Calculated properties

LAK on r²SCAN geometries gives an O atom (bonded to 1 In and 3 Zn at 1.95 to 2.21 Å) in a-In-Zn-O (cation ratio In:Zn = 1:2) (defect-free, quenched sample 5) (remark: such values missed their lab check; a learned potential made the glass) a ¹⁷O C_Q of -1.69 MHz.

LAK on r²SCAN geometries gives an O atom (bonded to 2 In and 1 Ga; 3.73 Å from the defect) at an O vacancy with one H 3.2 Å away (charge -1; as H on metal; the missing O was bonded to 3 In and 1 Ga; the metals nearest to the vacant site are Ga at 1.7 Å, In at 1.8 Å, In at 2.5 Å, Ga at 3.6 Å and Ga at 3.7 Å) in a-In-Ga-O (cation ratio In:Ga = 1:1) (remark: such values missed their lab check; a learned potential made the glass; metals trap two of the electrons, and in HSE06 such forms are almost never as stable as charge +1) a ¹⁷O C_Q of 3.62 MHz.

HSE06 on r²SCAN geometries predicts that an O atom (bonded to 2 In and 2 Ga; 3.34 Å from the defect) at an O vacancy with one H 3.6 Å away (charge -1; as H on metal; the missing O was bonded to 3 In and 1 Ga; the metals nearest to the vacant site are Zn at 1.5 Å, Ga at 1.6 Å, In at 2.5 Å, Zn at 2.8 Å and Zn at 3.5 Å) in amorphous 3:1:2 indium-gallium-zinc oxide (remark: such values missed their lab check; a learned potential made the glass; it may ionize in a larger cell; metals trap two of the electrons, and in HSE06 such forms are almost never as stable as charge +1; the sign means little, as η is near 1) has a ¹⁷O C_Q of -1.35 MHz.

r²SCAN with semicore states gives an O atom (bonded to 3 Ga at 1.85 to 2.10 Å) in a-In-Ga-O (cation ratio In:Ga = 1:2) (defect-free, quenched sample 7) (remark: such values missed their lab check; a learned potential made the glass) a ¹⁷O C_Q of 4.77 MHz.

HSE06 on r²SCAN geometries gives an O atom (bonded to 1 In, 1 Ga and 1 Zn; to 1 In, 1 Ga and 2 Zn without the defect; 3.56 Å from the defect) at interstitial H (charge +1; as a hydroxyl; nearest metals Zn at 2.3 Å, Zn at 2.4 Å, Zn at 2.5 Å, Ga at 2.6 Å and In at 2.9 Å) in amorphous InGaZnO<sub>4</sub> cooled from the melt at 3 K/ps (remark: such values missed their lab check; a learned potential made the glass; includes a lasting rearrangement of the glass) a ¹⁷O C_Q of 4.76 MHz.

HSE06 on r²SCAN geometries predicts that an O atom (bonded to 2 In and 1 Ga; 3.14 Å from the defect) at an O vacancy with one H 2.8 Å away (charge -1; as H on metal; the missing O was bonded to 4 In; the metals nearest to the vacant site are In at 1.7 Å, In at 2.0 Å, In at 2.2 Å, In at 2.4 Å and Ga at 3.4 Å) in amorphous 3:2:1 indium-gallium-zinc oxide (remark: such values missed their lab check; a learned potential made the glass; it may ionize in a larger cell; metals trap two of the electrons, and in HSE06 such forms are almost never as stable as charge +1) has a ¹⁷O C_Q of 5.15 MHz.

LAK on r²SCAN geometries predicts that an O atom (bonded to 2 Ga and 1 Zn; 3.77 Å from the defect) at interstitial H (charge -1; as H on metal; nearest metals Ga at 1.6 Å, Ga at 2.3 Å, Ga at 2.5 Å, Ga at 2.7 Å and Ga at 3.0 Å) in amorphous 2:3:1 indium-gallium-zinc oxide (remark: such values missed their lab check; a learned potential made the glass; usually not the lowest form at this charge) has a ¹⁷O C_Q of 5.59 MHz.

DFT-r2SCAN predicts that an O atom (bonded to 2 Ga and 1 Zn; 3.74 Å from the defect) at interstitial H (charge +1; as a hydroxyl; nearest metals Ga at 2.5 Å, Zn at 2.6 Å, In at 3.0 Å, Zn at 3.0 Å and Zn at 3.1 Å) in amorphous 1:3:6 indium-gallium-zinc oxide (remark: such values missed their lab check; a learned potential made the glass) has a ¹⁷O C_Q of 5.32 MHz and a η (EFG) of 0.50.

HSE06 on r²SCAN geometries gives an O atom (bonded to 2 In and 1 Zn; 3.71 Å from the defect) at an O vacancy with one H 3.4 Å away (charge -1; as H on metal; the missing O was bonded to 4 Zn; the metals nearest to the vacant site are In at 1.8 Å, Zn at 1.9 Å, Zn at 1.9 Å, Zn at 2.7 Å and Zn at 3.1 Å) in a-In-Zn-O (cation ratio In:Zn = 1:3) (remark: such values missed their lab check; a learned potential made the glass; it may ionize in a larger cell; metals trap two of the electrons, and in HSE06 such forms are almost never as stable as charge +1; the sign means little, as η is near 1) a ¹⁷O C_Q of -3.22 MHz.

DFT-r2SCAN predicts that an O atom (bonded to 2 Ga and 1 Zn; 2.99 Å from the defect) at an O vacancy with one H 3.6 Å away (charge -1; as H on metal; the missing O was bonded to 2 Ga and 1 Zn; the metals nearest to the vacant site are Ga at 1.5 Å, Ga at 1.6 Å, Zn at 2.1 Å, Ga at 3.2 Å and Ga at 3.2 Å) in a-Ga-Zn-O (cation ratio Ga:Zn = 2:1) (remark: such values missed their lab check; a learned potential made the glass; metals trap two of the electrons; includes a lasting rearrangement of the glass) has a ¹⁷O C_Q of 4.68 MHz and a η (EFG) of 0.42.

DFT-r2SCAN predicts that an O atom (bonded to 2 Ga and 1 Zn; 3.38 Å from the defect) at interstitial H (charge -1; as a hydroxyl; nearest metals Zn at 2.2 Å, Zn at 2.4 Å, Ga at 2.5 Å, Ga at 3.0 Å and Ga at 3.0 Å) in a-Ga-Zn-O (cation ratio Ga:Zn = 1:1) (remark: such values missed their lab check; a learned potential made the glass; metals trap two of the electrons; includes a lasting rearrangement of the glass) has a ¹⁷O C_Q of 4.36 MHz and a η (EFG) of 0.07.

HSE06 on r²SCAN geometries gives an O atom (bonded to 3 Ga; 2.41 Å from the defect) at an O vacancy holding one H (charge -1; as H on metal; the missing O was bonded to 3 Ga; nearest metals Ga at 1.5 Å, Ga at 1.5 Å, Ga at 1.8 Å, Ga at 3.3 Å and Ga at 3.5 Å) in a-Ga-Zn-O (cation ratio Ga:Zn = 5:1) (remark: such values missed their lab check; a learned potential made the glass; metals trap two of the electrons) a ¹⁷O C_Q of 6.44 MHz.

LAK on r²SCAN geometries predicts that an O atom (bonded to 2 In and 1 Ga; 2.65 Å from the defect) at an O vacancy holding one H (charge -1; as H on metal; the missing O was bonded to 2 In and 2 Ga; nearest metals In at 1.6 Å, In at 2.0 Å, Ga at 2.2 Å, Ga at 3.0 Å and Ga at 3.3 Å) in a-In-Ga-O (cation ratio In:Ga = 2:1) (remark: such values missed their lab check; a learned potential made the glass; it may ionize in a larger cell; metals trap two of the electrons, and in HSE06 such forms are almost never as stable as charge +1; includes a lasting rearrangement of the glass) has a ¹⁷O C_Q of 2.85 MHz.

HSE06 on r²SCAN geometries predicts that an O atom (bonded to 4 In; 3.17 Å from the defect) at an O vacancy holding one H (charge +1; as H on metal; the missing O was bonded to 3 In and 1 Zn; nearest metals In at 2.2 Å, In at 2.3 Å, Zn at 2.7 Å, In at 2.7 Å and Zn at 3.6 Å) in amorphous In-Ga-Zn oxide (In:Ga:Zn = 10:1:1) (remark: such values missed their lab check; a learned potential made the glass) has a ¹⁷O C_Q of 2.92 MHz.

LAK on r²SCAN geometries gives an O atom (bonded to 4 Zn at 1.89 to 2.05 Å) in a-In-Zn-O (cation ratio In:Zn = 1:5) (defect-free, quenched sample 5) (remark: such values missed their lab check; a learned potential made the glass) a ¹⁷O C_Q of -1.81 MHz.

HSE06 on r²SCAN geometries gives an O atom (bonded to 1 In and 2 Ga; 3.66 Å from the defect) at an O vacancy holding two H (charge +2; as one H on metal and a hydroxyl; the missing O was bonded to 3 In and 1 Ga; nearest metals In at 2.1 Å, Ga at 2.2 Å, In at 2.2 Å, In at 2.5 Å and In at 3.4 Å) in a-In-Ga-O (cation ratio In:Ga = 3:1) (remark: such values missed their lab check; a learned potential made the glass) a ¹⁷O C_Q of 5.33 MHz.

DFT-r2SCAN predicts that an O atom (neighbours Ga at 1.90 Å (which has 4 O), Zn at 2.06 Å (4 O), In at 2.10 Å (4 O), In at 2.29 Å (5 O); 2.2 Å from the defect) at an O vacancy (charge +2; the missing O was bonded to 2 In, 1 Ga and 1 Zn; nearest metals In at 2.1 Å, Zn at 2.3 Å, Ga at 2.5 Å, In at 2.7 Å and In at 3.4 Å) in amorphous In-Ga-Zn oxide (In:Ga:Zn = 4:2:3) (remark: such values missed their lab check; a learned potential made the glass) has a ¹⁷O C_Q of 1.97 MHz and a η (EFG) of 0.27.

r²SCAN with semicore states gives an O atom (bonded to 4 In at 2.01 to 2.55 Å) in amorphous In-Ga-Zn oxide (In:Ga:Zn = 4:1:1) (defect-free, quenched sample 7) (remark: such values missed their lab check; a learned potential made the glass) a ¹⁷O C_Q of 3.72 MHz.

HSE06 on r²SCAN geometries predicts that an O atom (bonded to 1 Ga and 2 Zn; 2.91 Å from the defect) at an O vacancy holding two H (charge +2; as one H on metal and a hydroxyl; the missing O was bonded to 1 Ga and 3 Zn; nearest metals Ga at 1.8 Å, Zn at 1.9 Å, Zn at 2.5 Å, Ga at 3.2 Å and Zn at 3.2 Å) in a-Ga-Zn-O (cation ratio Ga:Zn = 1:5) (remark: such values missed their lab check; a learned potential made the glass) has a ¹⁷O C_Q of 3.66 MHz.

r²SCAN with semicore states gives an O atom (bonded to 2 In and 2 Zn at 1.96 to 2.58 Å) in a-In-Zn-O (cation ratio In:Zn = 2:1) (defect-free, quenched sample 8) (remark: such values missed their lab check; a learned potential made the glass) a ¹⁷O C_Q of 2.73 MHz.

DFT-r2SCAN gives an O atom (bonded to 1 Ga and 2 Zn; 1.89 Å from the defect) at interstitial H (charge +1; as a hydroxyl; nearest metals Ga at 2.5 Å, Zn at 2.5 Å, Zn at 2.8 Å, Ga at 3.0 Å and Zn at 3.3 Å) in amorphous Ga-Zn oxide (Ga:Zn = 1:2) (remark: such values missed their lab check; a learned potential made the glass; includes a lasting rearrangement of the glass) a ¹⁷O C_Q of 3.89 MHz and a η (EFG) of 0.46.

DFT-r2SCAN gives an O atom (bonded to 3 In and 1 Zn; 2.71 Å from the defect) at an O vacancy (charge 0; the missing O was bonded to 4 In; nearest metals In at 1.9 Å, In at 2.3 Å, In at 2.6 Å, In at 2.6 Å and In at 2.8 Å) in amorphous 3:1:1 indium-gallium-zinc oxide (remark: such values missed their lab check; a learned potential made the glass; it may ionize in a larger cell) a ¹⁷O C_Q of 2.71 MHz and a η (EFG) of 0.06.

r²SCAN with semicore states predicts that an O atom (bonded to 1 In and 2 Ga at 1.86 to 2.18 Å) in amorphous 5:1:3 indium-gallium-zinc oxide (defect-free, quenched sample 6) (remark: such values missed their lab check; a learned potential made the glass; the sign means little, as η is near 1) has a ¹⁷O C_Q of -4.78 MHz.

DFT-r2SCAN predicts that an O atom (bonded to 4 In; 3.30 Å from the defect) at an O vacancy (charge +2; the missing O was bonded to 4 In; nearest metals In at 2.1 Å, In at 2.4 Å, In at 2.6 Å, In at 3.1 Å and In at 3.1 Å) in a-In-Zn-O (cation ratio In:Zn = 5:1) (remark: such values missed their lab check; a learned potential made the glass) has a ¹⁷O C_Q of -2.47 MHz and a η (EFG) of 0.86.